First-principles data

- AgAlMo8Nb4Ti2 in C2/m, +1.6% uniaxial strain along [100], other dimensions held: PBEsol theoretical band gap 0.0 eV
- Al4As4GaSb in Imm2: HSE06 longest distance from As to its first shell of neighbours 2.478 Å
- LiTaF6 in P42/mcm: HSE06 volume 13 Å³ per atom
- yttrium tungsten oxide (YWO4) in Cmmm, +1.5% biaxial strain in the (010) plane: PBEsol volume 13 Å³ per atom
- barium lead oxide (BaPbO2) in P4/mmm: LDA volume 18 Å³ per atom
- zinc scandium indium selenide (Zn3ScInSe6) in R3: r²SCAN mean electron effective mass 0.23 electron masses
- ISbSr2 in R-3m: PET-OMat-S (machine-learned potential) shear modulus (Hill average) 12.13 GPa, Young's modulus (Hill average) 30.53 GPa, elastic constant C11 43.40 GPa, elastic constant C12 14.21 GPa, elastic constant C13 12.24 GPa, elastic constant C33 29.43 GPa
- S3SeZr2 in Pm: r2SCAN+D3(BJ) density 4.216 g/cm³, mean distance to the nearest neighbour 2.579 Å, lattice constant a 5.948 Å, lattice constant b 3.698 Å, lattice constant c 6.403 Å, β of the conventional cell 90.14 °